Simulation summary

Au$_{2}$CdSnSeTe$_{3}$ (Cm); PBEsol; average of the 4 shortest interatomic distances from the Cd site: 2.794 angstrom
Cd$_{2}$La$_{2}$CuAgP$_{4}$ (Cm); r2SCAN; average of the 4 shortest interatomic distances from the Cd site: 2.632 angstrom
CdBeSe$_{2}$ (Cm); r2SCAN; average of the 4 shortest interatomic distances from the Cd site: 2.635 angstrom
CdZn$_{3}$S$_{2}$Se$_{2}$ (Pm); HSE06; average of the 4 shortest interatomic distances from the Cd site: 2.562 angstrom